{"compound": "monoclinic Li₃CePa₂Te₆", "space_group": "C2/m", "method": "r2SCAN+rVV10", "V/N [Å³ per atom]": 29.4}